Computed values

* bare W(110) versus methylated amorphous SiO2 (a model of SiOCH), with 2.8 Si-CH3 and 1.4 OH per nm², initial uptake of bis(ethylcyclopentadienyl)ruthenium with no inhibitor, precursor at 10 Pa: transition-state theory on r²SCAN+rVV10 (no better than guessing on published processes) (remark: this method missed its lab check on sticking probabilities; first steps on ideal surfaces, not a film's selectivity; one patch of a glass that a learned potential made; the limits are for a further step that takes 1 s or no time; the slab may have a lower form; this approach missed its lab check on selectivity; uptake on SiOCH may be too high; uptake on W(110) may be too high) lower limit of log10 of the uptake rate on W(110) over that on SiOCH (150 °C) 18.8, upper limit of log10 of the uptake rate on W(110) over that on SiOCH (150 °C) 22.8